Simulation summary

Compound	Space group	Case	Method	Mean atomic volume [Å^3/atom]
SrAu2As2	P4/nmm	-	DFT (PBE)	22.7
Ni₃Sn₂Bi₂	C2/m	+1.5% biaxial strain in the (001) plane	DFT (PBEsol)	19.2
Mg₆ZnO₇	C2/m	-0.5% biaxial strain in the (100) plane	DFT (PBEsol)	9.3
TaMoIr₃Co₃	Amm2	-0.75% biaxial strain in the (010) plane	MACE-MPA-0 (machine-learned potential)	13.4